Simulation summary

| formula | system | theory | remark | result |
|---|---|---|---|---|
| HfSe2 under HfSSe (Se-Hf-S from the bottom), AbC AcB-stacked bilayer | sites labeled bottom to top, uppercase for anions and lowercase for cations, strained to the same lattice parameter | optB86b-vdW | not checked against measurements | theoretical Eg 0.3 eV |
| stack of two identically oriented WSi2N4 monolayers in the AbBcBbA BcCaCcB arrangement | under -4% biaxial strain, stacking listed bottom to top, anions in uppercase | HSE06 on r²SCAN+rVV10 geometries | not checked against measurements | theoretical Eg 3.5 eV |
| layered hexagonal (held flat) GaN with Mg on 8.33% of the cation sites and Ti on 8.33% of the cation sites | clamped to the wurtzite phase's (0001) plane at +2% biaxial strain, one quasi-random Ga40Mg4Ti4N48 cell | r²SCAN+rVV10 | the same calculation in HSE06 missed its lab check | theoretical Eg (counting any defect levels) 1.8 eV |
| magnesium and silicon co-doped Al0.67Sc0.33N, hexagonal BN-like polymorph with planarity enforced, 8.33% and 8.33% of cation sites respectively | zero stress, one Al24Sc16Si4Mg4N48 special quasirandom structure (SQS) | GGA-PBEsol | the same calculation in HSE06 missed its lab check | theoretical Eg (counting any defect levels) 1.5 eV |
| layered hexagonal AlN, held flat, with Hf substituted on 6.25% of cation sites and 2.08% of cation sites left vacant for charge compensation | εxx = εyy = +2% referred to the wurtzite phase's (0001) plane, one SQS realization, Al44Hf3N48 | HSE06 on r²SCAN+rVV10 geometries | this method missed its lab check | theoretical Eg (counting any defect levels) 4.0 eV |
| Zn+Hf co-substituted rocksalt Al0.75Sc0.25N (cation-site fractions: 8.33% Zn, 8.33% Hf) | zero stress, one Al28Sc12Hf4Zn4N48 special quasirandom structure (SQS) | r²SCAN+rVV10 | the same calculation in HSE06 missed its lab check | theoretical Eg (counting any defect levels) 0.9 eV |
| Hf0.5Zr0.5O2:Si,Ce (3.12 and 3.12 cat%, respectively) in the monoclinic P21/c phase | zero stress, one Hf15Zr15SiCeO64 special quasirandom structure (SQS) | r²SCAN+rVV10 | not checked against measurements | theoretical Eg (counting any defect levels) 2.5 eV |
| monolayer ZrSSe on monolayer GaSe, Se-Zr-S from the bottom, in AbbA CaB stacking | sites labeled bottom to top, uppercase for anions and lowercase for cations, strained to the same lattice parameter | HSE06 on r²SCAN+rVV10 geometries | not checked against measurements | theoretical Eg 1.2 eV |
| polar orthorhombic (Pca21) HfO2 with Mg on 3.12% of the cation sites and compensating vacancies on 1.56% of the O sites | clamped to the polar phase's (001) plane at +2% biaxial strain, in its own lowest orientation, one quasi-random Hf31MgO63 cell | DFT-LDA | not checked against measurements | theoretical Eg (counting any defect levels) 3.8 eV |
| bilayer of BiTeBr (Te-Bi-Br from the bottom) in AbC AcB stacking | stacking order: bottom → top, anions: uppercase | HSE06 on r²SCAN+rVV10 geometries | not checked against measurements | theoretical Eg 1.4 eV |
| perovskite BaZrO3 with 1 La for Ba and 1 Na for Ba in 8 formula units | lowest arrangement found, stress-free, space group P-4m2 | HSE06 on r²SCAN+rVV10 geometries | not checked against measurements | theoretical Eg 5.0 eV |
| zinc blende Al0.75Sc0.25N with Mg on 8.33% of the cation sites and Hf on 8.33% of the cation sites | stress-free, one quasi-random Al28Sc12Hf4Mg4N48 cell | GGA-PBEsol | the same calculation in HSE06 missed its lab check | theoretical Eg (counting any defect levels) 2.1 eV |